Within r2SCAN with HSE06 band edges, Pt2Si in contact with Cd2SeTe(001) (remark: this method failed a lab check: a barrier's change between two contacts on one III–V crystal; this method failed a lab check: a barrier's change between two nitrides or other such compounds on Si or Ge) is found to have a Schottky barrier to the conduction band of -0.0246 eV and a Schottky barrier to the valence band of 1.12 eV.